Calculated properties

crystal, theory, remark, bond dissociation energy at 0 K [eV]
the gas-phase dissociation Hf(NMe2)3(NSi2H6) → Hf(NMe2)2(NSi2H6) + NMe2, r2SCAN-D4//ωB97X-D3(BJ), not checked against measurements, 3.87
the gas-phase dissociation LaCl2(OtBu) → LaCl(OtBu) + Cl, r2SCAN-D4//ωB97X-D3(BJ), not checked against measurements, 5.25
removal of GeH3 from gaseous Ti(GeH3)Cl3 to leave TiCl3, CCSD(T)//ωB97X-D3(BJ), not checked against measurements; some of this molecule's thresholds have a large triples correction, 1.79
gas-phase dissociation BMe2(CH2SiMe3) → BMe(CH2SiMe3) + CH3, PBE0-D3(BJ)//ωB97X-D3(BJ), not checked against measurements, 4.27